Simulation summary

TPSS run on (010)-oriented monoclinic strontium tellurate surface in P2/c, monoclinic, 12.1 Å film finished: IP = 5.43 eV
SCAN+rVV10 run on RuAgO3 in Pmmm, neutral H interstitial, 30-atom cell, from the pure elements (remark: doubtful: it includes the strain energy of another functional's geometry) finished: formation enthalpy = -0.27 eV